Computed values

Crystal	Symmetry	System	Functional	VBM depth below vacuum [eV]
Ti₄BaO₉	Pmmn	(001) facet, terminated by 2 O over O, from the bulk band edges	DFT (r2SCAN)	7.54